Calculations on MoCl5 adsorbed on a full inhibitor layer of trichloro(propyl)silane (bound by Si(nPr)Cl3 + H* → SiC3H7Cl2* + HCl; 2.6 per nm²) on a-Si$_3$N$_4$ surface bearing 4.3 NH$_2$ groups and 4.3 NH groups per nm² (1.16 nm² of surface per supercell) with HSE06-D3(BJ)//r2SCAN+rVV10 (remark: not checked against measurements; its electronic state is in doubt; one patch of a glass that a learned potential made; the slab has a lower form) yield a molecular adsorption energy (negative if bound) of -0.71 eV. Calculations on an O atom (of a hydroxyl; neighbours Zn at 1.94 Å (which has 4 O), In at 2.13 Å (4 O); H at 1.023 Å; 1.02 Å from the defect) at interstitial H (charge -1; as a hydroxyl; nearest metals Zn at 2.5 Å, Ga at 2.6 Å, Zn at 2.6 Å, Zn at 2.6 Å and In at 2.7 Å) in amorphous In-Ga-Zn oxide (In:Ga:Zn = 3:1:2) with DFT-r2SCAN (remark: such values missed their lab check; a learned potential made the glass; it may ionize in a larger cell; metals trap two of the electrons, and in HSE06 such forms are almost never as stable as charge +1; includes a lasting rearrangement of the glass) yield a ¹⁷O quadrupolar coupling constant C_Q of 5.47 MHz and an EFG asymmetry parameter η of 0.23. With DD-PBE0 on HSE06 geometries, we obtain for a hydrogen–nitrogen defect pair (H$_\text{i}$–N$_\text{i}$) in monoclinic HfO$_2$ (P2$_1$/c, No. 14) (charge +1, spin 1/2, about C1 symmetry, nucleus: Hf with 7 O at 2.05 to 2.33 Å and 1 N at 2.18 Å, 2.18 Å from the atom with the most spin) (remark: this charge is never the stable one) a spin density integrated over the atom's Voronoi cell of -0.006 electrons. With B2GP-PLYP-D3(BJ)//ωB97X-D3(BJ), we obtain for the gas-phase dissociative electron attachment e⁻ + Zr(OtBu)3 → Zr(OtBu)2⁻ + OtBu (remark: not checked against measurements) a minimum energy thermochemically required for the reaction at 0 K of 4.78 eV. Calculations on O trapped at a vacancy of Hf in HfN (Fm-3m) with PBEsol on rescaled r2SCAN geometries (remark: not checked against measurements; a site further from the vacancy may bind it more) yield a log₁₀(N$_{vac}$/N$_{host}$) for a trapped O fraction of 0.5 at T = 100 °C of -3.4, a log₁₀(N$_{vac}$/N$_{host}$) for a trapped O fraction of 0.5 at T = 400 °C of -2.4 and a log₁₀(N$_{vac}$/N$_{host}$) for a trapped O fraction of 0.5 at T = 800 °C of -1.9. With transition-state theory on ωB97M-V//r2SCAN+rVV10, we obtain for the reaction Ru(tmm)(CO)3 → Ru(tmm)(CO)2* + CO (Ru(tmm)(CO)3 = tricarbonyl(trimethylenemethane)ruthenium) at a full inhibitor layer of acetic acid (bound by AcOH + OH* → C2H3O2* + H2O; 4.1 per nm²) on amorphous TiO$_2$ surface with an OH density of 4.1 nm⁻² (lateral cell area 1.46 nm², under 10 Pa of gas) (remark: not checked against measurements; an unconfirmed saddle; its electronic state is in doubt; one patch of a glass that a learned potential made; with estimated vibrations) an activation energy for reaction out of the adsorbed state from the Arrhenius equation at 250 °C of 1.71 eV, a decadic logarithm of the rate coefficient in s⁻¹ for reaction out of the adsorbed state at 250 °C of -3.7, a log10 k$_r$ (reverse reaction, k$_r$ in s⁻¹) at 250 °C of 8.7 and a log10 γ (γ = reaction probability per collision) at 250 °C of -14.2. Calculations on the reaction COOH* → CO2* + H* on Ni-terminated δ-Ni2Si(100) (axes b < a < c) with RPBE//rev-vdW-DF2 (remark: not checked against measurements) yield a reaction energy for separately adsorbed reactants and products of 0.07 eV. Calculations on cyclo[CH(SiCl2)CHCHCHCH] adsorbed on Si-terminated NiSi2(111) with RPBE//rev-vdW-DF2 (remark: the same calculation in rev-vdW-DF2 missed its lab check) yield a formation energy referenced to gas-phase HCl, SiH$_4$, CH$_4$ and H$_2$ of 4.88 eV. Calculations on N$_\text{i}$ migration in Ru (P6$_3$/mmc, No. 194) (parallel to [001], where diffusion is fastest) with r2SCAN+rVV10 + harmonic transition-state theory on rescaled r2SCAN geometries and vibrations (remark: the same calculation in r2SCAN missed its lab check on diffusivities) yield a log10 of the diffusion coefficient in m²/s at 100 °C of -20.7, a log10 of the diffusion coefficient in m²/s at 400 °C of -14.4, a log10 of the diffusion coefficient in m²/s at 800 °C of -11.5, an apparent activation energy of the diffusion coefficient at 400 °C of 1.05 eV and a log10 of the diffusion pre-exponential factor D$_0$ (m²/s) at 400 °C of -6.5. With scalar-relativistic r2SCAN, we obtain for a neutral Cr atom interacting with a neutral Ru atom in vacuum (lowest electronic state found, unrestricted calculation) a S² expectation value at an internuclear distance of 0.25 Å of 0.00, a S² expectation value at an internuclear distance of 0.3 Å of 0.00, a S² expectation value at an internuclear distance of 0.35 Å of 0.00, a S² expectation value at an internuclear distance of 0.4 Å of 0.00, a S² expectation value at an internuclear distance of 0.45 Å of 0.00 and a S² expectation value at an internuclear distance of 0.5 Å of 2.00. Calculations on an O atom (bonded to 2 Ga and 1 Zn at 1.81 to 1.97 Å) in reduced-density amorphous InGaZnO$_4$ (ρ = 5.24 g cm⁻³) (undefected host, quenched structure no. 8) with DFT-r2SCAN (remark: such values missed their lab check; a learned potential made the glass; the sign means little, as η is near 1) yield a ¹⁷O quadrupolar coupling constant C_Q of 4.39 MHz and an EFG asymmetry parameter η of 0.90. Calculations on the reaction Ir(CH2CHCHCH2)Cp(g) + 3 CH3OH(g) → Ir(s) + 9/2 C2H2(g) + 3 CO(g) + 7 H2(g) with rev-vdW-DF2 (remark: this method missed its lab check, putting depositions too far uphill) yield a reaction energy (electronic) of 13.60 eV, a free energy of reaction, ΔG$_r$, at 200 °C and a partial pressure of 1 bar for each gas of 4.67 eV, a free energy of reaction, ΔG$_r$, at 300 °C and a partial pressure of 1 bar for each gas of 3.21 eV and a free energy of reaction, ΔG$_r$, at 400 °C and a partial pressure of 1 bar for each gas of 1.72 eV. Calculations on the reaction Si-O + HCl → Si-Cl + H-O of one molecule with one Si-O bond in amorphous SiO2 (at one 1.62 Å bond picked as typical, with the attacked Si bonded to 4 O, and the leaving O to 2 Si at an angle of 142° to the bond) with rev-vdW-DF2 on r2SCAN+rVV10 geometries (remark: barely checked against measurements; a learned potential made the glass; probably about 0.2 eV too low, to judge by coupled cluster on molecules) yield an E(TS) − E(free molecule) − E(empty glass) of 1.54 eV and an activation barrier ΔE‡ referenced to the molecule's most stable precursor state at the bond of 1.81 eV. With LDA on r2SCAN+rVV10 geometries, we obtain for a proton bound to O at the head-to-tail 90° domain wall on (011) in polar orthorhombic (Pca21) HfO2 (a twin that exchanges b and c, by the operation (a,c,b), charge +1, defect at (0.25, 0.75, 0.75) of the non-polar parent's cell, 3-fold O site, one defect per 74 Å² of wall) (remark: not checked against measurements; the periodic cell distorts the wall's potential step; uncorrected for its images' field, which can attract the wall) a magnitude of the defect energy difference between the two domains of 0.001 eV. Calculations on the gas-phase reaction Sn(hmds)2 → Sn(hmds) + hmds (hmds: bis(trimethylsilyl)amido) with a collision-limit estimate on PBE0-D3(BJ) (remark: not checked against measurements) yield an upper limit of log10 k∞ (k∞ in s⁻¹) at 200 °C of -12.5, an upper limit of log10 k∞ (k∞ in s⁻¹) at 300 °C of -6.4 and an upper limit of log10 k∞ (k∞ in s⁻¹) at 400 °C of -2.1. Calculations on Au on Si's site next to C on Si's site in diamond cubic Si (Fd-3m) (charge -1, spin 1, about C3v symmetry, nucleus: Au with 1 C at 2.26 Å and 3 Si at 2.46 to 2.47 Å, part of the defect and with the most spin) with DFT-HSE06 yield a spin density integrated over the atom's Voronoi cell of 0.379 electrons, a spin-up minus spin-down s occupation in the atom's PAW sphere of -0.006 electrons, a N$_p$↑ − N$_p$↓ in the atom's PAW sphere of 0.141 electrons and a d-orbital spin population in the atom's PAW sphere of 0.119 electrons. Calculations on Cl on Se's site beside Cl on Se's site in the same plane in free-standing monolayer 2H-WSe2 with r2SCAN+rVV10 (remark: not checked against measurements) yield a formation enthalpy of the neutral defect with respect to Cl$_2$(g) and Se(s) of 1.80 eV. Calculations on an O atom (bonded to 2 Hf at 1.92 to 2.01 Å with an angle of 138°; 2.6 Å into the amorphous HfO2 from the interface) in a stack of HfO2 on In-terminated InAs(001) with PBEsol ΔSCF on HSE06 geometries (remark: atoms' shifts narrowly missed their lab check; one small model of the interface) yield a ΔE$_B$(O 1s) referenced to the average line position inside the a-HfO$_2$ layer of -0.81 eV, an initial-state ΔBE(O 1s) vs. mean line in the a-HfO$_2$ interior of -0.65 eV and a final-state term of ΔE$_B$(O 1s) relative to the mean line inside the a-HfO$_2$ of -0.16 eV. With r2SCAN with HSE06 band edges, we obtain for beryllium-site ruthenium in wurtzite BeO (P6$_3$mc, No. 186) (dopant-favourable growth limit, (Δμ_Ru, Δμ_Be) = (0, -4.16) eV with respect to the elements) (remark: not converged with the cell's size; an unsure finite-size correction; not checked against measurements) a defect formation energy ΔH$_D$,q (q = +3, E$_F$ = E$_V$) of -1.73 eV, a defect formation energy ΔH$_D$,q (q = +2, E$_F$ = E$_V$) of -1.16 eV, a defect formation energy ΔH$_D$,q (q = -3, E$_F$ = E$_V$) of 27.05 eV and a defect formation energy ΔH$_D$,q (q = -4, E$_F$ = E$_V$) of 35.88 eV. With DFT-r2SCAN, we obtain for an O atom (bonded to 1 In, 1 Ga and 1 Zn; 3.29 Å from the defect) at an O vacancy holding one H (charge -1; as H on metal; the missing O was bonded to 1 In, 1 Ga and 1 Zn; nearest metals Ga at 1.7 Å, In at 2.1 Å, Zn at 2.5 Å, Ga at 2.9 Å and Ga at 3.1 Å) in amorphous In-Ga-Zn oxide (In:Ga:Zn = 1:2:1) (remark: such values missed their lab check; a learned potential made the glass; it may ionize in a larger cell; metals trap two of the electrons, and in HSE06 such forms are almost never as stable as charge +1) a ¹⁷O quadrupolar coupling constant C_Q of 5.42 MHz and an EFG asymmetry parameter η of 0.61. Calculations on the aqueous cleavage of the Ge-Si bond of Ge(OSiH3)2(SiH3)-SiH3 (a cluster model of SiGe under its native oxide) by HF (associative pathway, 3 additional explicit waters, etchant concentration 1 mol/L) with ωB97M-V/SMD//B3LYP-D4 (remark: this method missed its lab check; in ωB97M-V/SMD it lies below a neighboring minimum, so is no barrier from that side) yield a Gibbs free energy of the first transition state (Ge-F bond formation and 2 H transfers) relative to the separated reactants at 25 °C of 42.4 kJ/mol. Calculations on the second transition state in the aqueous cleavage of the Si-C bond of Si(OH)3-CH2CH2SiH3 (a cluster model of SiC or SiCO) by F⁻ (3 further explicit waters, etchant at 1 mol/L, associative path; at this point: Si-C breaks and H transfer) with ωB97M-V/SMD//B3LYP-D4 yield a Si–C(leaving group) Wiberg bond index of 0.22, a q$_{IAO}$(central Si) of 1.91 e and an IAO partial charge of the leaving carbon atom of -0.76 e. Calculations on hydrogen transfer from adsorbed CH$_3$ to the Si-terminated TiSi(210) surface (b < c < a setting) to form adsorbed CH$_2$ with rev-vdW-DF2 (remark: not checked against measurements) yield a reaction energy for separately adsorbed reactants and products of 0.00 eV. With DFT-r2SCAN, we obtain for the (110) twin boundary of MnP-structure NiSi doped with F on an interstitial site (preferred segregation site, areal solute density 1/0.68 nm⁻²) a shortest F-Si distance from the solute of 1.73 angstrom, a F solute charge from Bader analysis of -0.98 e and a site volume of the F solute from Voronoi tessellation of 12.9 Å^3. Calculations on the aqueous reaction H2O + Si(OH)3(OSi(OH)2(OSi(OH)3)) → Si(OH)4 + Si(OH)3(OSi(OH)3) (1 M undissociated species in pure water, implicit solvent only) with DLPNO-CCSD(T)/CBS//B3LYP-D4 plus ωB97M-V/SMD solvation (remark: checked against only a few measurements) yield a reaction free energy at 25 °C of 6.4 kJ/mol. With r2SCAN ΔSCF, we obtain for a Zn atom (neighbours O at 1.95, 2.02, 2.05 and 2.05 Å; nearest metal Zn at 2.77 Å) in amorphous Ga-Zn-O with Ga:Zn = 1:2 (undefected host, quenched structure no. 1) (remark: not checked against measurements; a learned potential made the glass) a Zn 2p core-level shift (CLS) from the mean Zn binding energy in the pristine film of 0.17 eV. With TASK on r2SCAN+rVV10 geometries, we obtain for a shorted capacitor of wurtzite Al0.67Sc0.33N (0001) between Ti-ended TiN(111) electrodes (10 cation planes thick, ordered alloy with zigzag chains of the rarer cation, rock-salt TiN strained to fit the film, abrupt single-domain model) (remark: not checked against measurements; the electrode is strained by up to 5.6%) an out-of-plane electric field E$_z$ inside the film (negative if antiparallel to P) of 5.3 MV/cm. With PBE0-D3(BJ)//ωB97X-D3(BJ), we obtain for the gas-phase ion-pair dissociation e⁻ + C$_2$F$_5$Br → CF$_2$BrCF$_2$⁺ + F⁻ + e⁻ (parent molecule: bromopentafluoroethane) (remark: not checked against measurements) a minimum energy thermochemically required for the reaction at 0 K of 10.62 eV. With rev-vdW-DF2//r2SCAN+rVV10, we obtain for tetrakis(dimethylamido)hafnium adsorbed on a full inhibitor layer of acetylacetone (enol) (bound by Hacac + OH* → C5H7O2* + H2O; 3.0 per nm²) on m-ZrO$_2$(-111) hydroxylated with 4.5 bridging OH nm⁻² (1.33 nm² of surface per supercell) (remark: not checked against measurements) a molecular adsorption energy (negative if bound) of -0.50 eV. Calculations on Na2HgPb (Cmcm) (r2SCAN structure, axes c < b < a) with r2SCAN+SOC + Boltzmann transport with a constant mean free path (remark: the same calculation in r2SCAN missed its lab check; so anisotropic that a polycrystal's value can lie far from the mean) yield a Hall carrier density at 295 K from the absolute value of the average Hall coefficient of 0.0980 ×10²² cm⁻³ and a Hall mobility at 295 K normalized to a 1 nm mean free path of 7.39 cm²/Vs. With RPBE//rev-vdW-DF2, we obtain for the reaction RhH(PF3)4(g) → 1/3 Rh2P(s) + 1/3 Rh(s) + 11/3 PF3(g) + HF(g) (remark: this method missed its lab check, putting depositions too far uphill) a reaction energy (electronic) of 1.19 eV, a free energy of reaction, ΔG$_r$, at 200 °C and a partial pressure of 1 bar for each gas of -1.67 eV, a free energy of reaction, ΔG$_r$, at 300 °C and a partial pressure of 1 bar for each gas of -2.22 eV and a free energy of reaction, ΔG$_r$, at 400 °C and a partial pressure of 1 bar for each gas of -2.76 eV. Calculations on Ru$_2$Al$_3$ (I4/mmm, No. 139) (at the r2SCAN equilibrium geometry) with r2SCAN+SOC yield a ρ₀λ product along a (constant mean free path approximation) of 13.8 ×10⁻¹⁶ Ω m², a ρλ along the c axis at constant λ of 33.7 ×10⁻¹⁶ Ω m² and a ρλ product (constant mean free path, from the direction-averaged conductivity) of 17.2 ×10⁻¹⁶ Ω m².